Simulation summary

Q: What does r2SCAN+rVV10 give for C12H20Cl2ORuS [P-1]?
A: The Vzz(Ru) is 8.46 ×10²¹ V/m², the asymmetry parameter of the electric field gradient at Ru is 0.13, the Ru quadrupolar coupling magnitude is 94.1 MHz, the highest ν_NQR(Ru) is 28.1 MHz, the Vzz(O) is 15.4 ×10²¹ V/m² and the asymmetry parameter of the electric field gradient at O is 0.10.

Task: estimate the r²SCAN result for LiCa2NpN4 [I4/mmm].
Answer: Vzz(Li) 0.36 ×10²¹ V/m², asymmetry parameter of the electric field gradient at Li 0.00, Li quadrupolar coupling magnitude 0.352 MHz, highest ν_NQR(Li) 0.176 MHz, Vzz(Ca) 0.025 ×10²¹ V/m² and asymmetry parameter of the electric field gradient at Ca 0.00